| Formula | Case | Functional | Remark | Log10 of the rate constant of crossing the barrier in s⁻¹ (from the adsorbed state, 800 °C) | Log10 of the rate constant of crossing the barrier in s⁻¹ (from the adsorbed state, 1000 °C) |
|---|---|---|---|---|---|
| otherwise H-covered Si(110) | reaction Si2H6(g) → Si2H5* + H* (dissociative adsorption) at two bonded surface atoms (bare Si and bare Si), 1.25 nm² cell | transition-state theory on HSE06-D3(BJ)//r²SCAN+rVV10 | r2SCAN+rVV10 missed its lab check on barriers | 10.9 | 11.1 |